Simulation summary

BeNa2I3Br (Cm, no. 8) was studied in DFT-PBEsol, where its mean distance from the Na site to its 4 nearest neighbours equals 3.084 Å.
Within DFT-r2SCAN, K2Na2ThS4 (C2/m, no. 12) is found to have a mean distance from the Na site to its 4 nearest neighbours of 2.751 Å.